Computed values

When a sheet of InTe is calculated with r²SCAN, the ionization potential is 5.27 eV.